RPBE//r²SCAN+rVV10 predicts that the reaction Zr(HCOO)2* + F* + HCOOH(g) → Zr(HCOO)3* + HF(g) at a top Zr atom (originally bonded to 6 F; already out on the surface, 6.4 Å from its lattice site) on F-terminated m-ZrO2(-111) (18.0 F nm⁻²) (with surface reconstruction, 1.33 nm² surface cell) (remark: not checked against measurements; includes a rearrangement of the surface; the surface has many rebuilt forms, and lower ones may exist; the surface is metastable, as it has a lower form) has a reaction energy of ligand uptake of 0.64 eV.
hybrid DFT (HSE06) predicts that layer-ordered lanthanum-substituted HfO2 in the polar oIII phase (Pca2_1, 12.5 cat.% dopant filling consecutive cation planes in turn normal to a, compensated by V_O on 3.12% of the O sublattice) (Hf28La4O62 supercell, zero stress) (remark: not checked against measurements) has an ε∞ (mean) of 4.35.
harmonic transition-state theory on optB88-vdW//rev-vdW-DF2 predicts that the reaction RuCp2* + O* → Ru(cyclo[CCHCHCHCH])(Cp)* + OH* on Ru(0001) precovered with 10.1 O per nm² (slab cell with a surface area of 1.59 nm²) (remark: the same calculation in rev-vdW-DF2 missed its lab check on clean surfaces' barriers; the barrier may be too high, as the path starts above the reactants' lowest state; may be too fast, as any rise to the separated fragments isn't counted) has a log10 of the forward rate constant in s⁻¹ at 200 °C, per site at unit coverages of -1.0, a log10 of the forward rate constant in s⁻¹ at 300 °C, per site at unit coverages of 1.3 and a log10 of the forward rate constant in s⁻¹ at 400 °C, per site at unit coverages of 3.0.
PBE0-D3(BJ)//ωB97X-D3(BJ) gives gaseous W(CO)5(CNMe) (name: pentacarbonyl(methyl isocyanide)tungsten) (remark: not checked against measurements) an adiabatic electron affinity (anion is a weakly bound complex of fragments) of 0.35 eV and a VDE (fragmented anion, loosely held together) of 2.81 eV.
harmonic transition-state theory on rev-vdW-DF2 predicts that the reaction Rh(acac)(cod)* → Rh(CH3C(O)CHC(CH2)O)(cod)* + H* on Rh(111) precovered with 5.7 CO per nm² (1.57 nm² cell, acac: acetylacetonate, cod: 1,5-cyclooctadiene) (remark: this method missed its lab check on clean surfaces' barriers; any barrier to entering the layer is left out; may be too fast, as any rise to the separated fragments isn't counted) has a log10 of the reactive sticking probability at 300 °C, assuming no blocking by the layer of 0.0.
LAK on r²SCAN geometries predicts that S-doped SiGe (F-43m, 7.3×10²⁰ cm⁻³, 3.12% of Ge sites substituted) (ordered alloy, periodic neutral dopants on -43m-symmetry sites, pristine r2SCAN cell, no SOC) (remark: not checked against measurements; another form is close in energy, and other methods may prefer it; its carriers are neither clearly free nor bound) has a shift of the valence band maximum on doping, referenced to the host atomic cores of -0.099 eV, a spectral weight PKm(k) of the valence band edge state of 96 % and a percentage contribution of sulfur to the valence band maximum (VBM) of 1.4 %.
hybrid DFT (HSE06) gives the Ti_{Hf}-F_{O} associate in monoclinic hafnium dioxide (P21/c) (charge -1, spin 1, on the O site with 3 Hf at a mean 2.08 Å, about C1 symmetry, nucleus: F with 2 Hf at 2.10 to 2.22 Å and 1 Ti at 2.22 Å, part of the defect, 2.22 Å from the atom with the most spin) a site spin magnetisation (Voronoi-cell integration) of 0.038 electrons and a p-projected spin magnetization within the atom's PAW sphere of 0.004 electrons.
hybrid DFT (HSE06) gives Pt_{i} in w-indium(III) nitride (remark: a lower state may be missing; a further charge may be stable; this method missed its lab check) a highest stable defect charge state of 2 e and a lower limit of the stable charge states of 0.00 e.
PW6B95-D3(BJ)//ωB97X-D3(BJ) gives the gas-phase reaction of WCl6 with (CH3)3CNH2 to form W((CH3)3CNH)Cl5 by proton transfer and HCl elimination (remark: the same calculation in ωB97M-V missed its lab check on transition metals' reaction enthalpies) a ΔH_rxn at 298 K of -9.7 kJ mol⁻¹.
dielectric-dependent range-separated hybrid r²SCAN gives As_Se in free-standing monolayer GaSe (remark: such values missed their lab check) an E(0/1+) - E_VBM of 0.43 eV, a donor ionization energy (0/1+) of 3.30 eV, an absolute (+1/0) transition level (vacuum level = 0) of -6.36 eV, an acceptor ionization energy (1-/0) of 1.59 eV, an E_CBM - E(1-/0) of 2.14 eV and an absolute (0/-1) transition level (vacuum level = 0) of -5.20 eV.
LAK on r²SCAN geometries gives a Zn atom (bonded to 4 O at 1.85 to 2.21 Å) in amorphous indium-zinc oxide (1:3 In:Zn) (sample 6, generated by quenching, no defect introduced) (remark: such values missed their lab check; a learned potential made the glass) a nuclear quadrupole coupling constant C_Q of ⁶⁷Zn of -37.9 MHz.
r²SCAN+rVV10 predicts that the etch step (*Ge)(*GeH)2Ge• + CH3F(g) → (*Ge)(*GeH)2GeF + CH3(g) (the dangling bond taking F from CH3F) on Ge(110) surface with each topmost Ge atom bonded to one H atom (A_cell = 1.36 nm²) (remark: not checked against measurements) has an E_ads of the reactant (negative if bound) of -0.18 eV, an energy of the separated products relative to the separated reactants of -0.11 eV, an E(adsorbed products) − E(separated reactants) of -0.23 eV and an E_des of the gaseous product of 0.12 eV.